CaMgO2 in R-3m, No. 166, under biaxial strain of -0.8% in the (0001) plane by HSE06 hybrid DFT -> theoretical direct gap E_g,dir 6.118 eV
Ag3As2O8Sc in C2/m, No. 12, +3% [010] uniaxial strain, lateral dimensions fixed by B3PW91 -> theoretical direct gap E_g,dir 3.159 eV
CdH6Sr2 in Fm-3m, No. 225 by r2SCAN+D3(BJ) -> theoretical direct gap E_g,dir 1.635 eV
AlB2N3 in P3m1, No. 156, uniaxial strain ε = +1% along [11-20] by M06-2X -> theoretical direct gap E_g,dir 8.773 eV